Computed values

1. platinum disulfide (PtS<sub>2</sub>), two-dimensional crystal, same cell size and shape as PtSe<sub>2</sub>: PBE E<sub>vac</sub> − E<sub>CBM</sub> 4.90 eV